{"compound": "CoAl (110) (Pm-3m) grown on TiAl (101) (P4/mmm)", "method": "r2SCAN+rVV10", "W_sep [J m⁻²]": 3.86, "minimum interfacial distance [angstrom]": 2.34, "contact potential difference [eV]": 0.589}
{"compound": "Ta₅N₆ (0001) (P6₃/mcm) grown on SrS₂ (001) (I4/mcm)", "method": "r2SCAN+rVV10", "remark": "this method failed a lab check: work of separation", "W_sep [J m⁻²]": 3.39}
{"compound": "HfN (100) (Fm-3m) grown on Ni₃S₂ (10-11) (R32)", "method": "r2SCAN+rVV10", "W_sep [J m⁻²]": 2.20, "minimum interfacial distance [angstrom]": 1.96, "contact potential difference [eV]": -2.53}
{"compound": "Zr₂Ni (110) (I4/mcm) grown on MoSe₂ (0001) (P6₃/mmc)", "method": "r2SCAN+rVV10", "remark": "this method failed a lab check: work of separation", "W_sep [J m⁻²]": 1.52}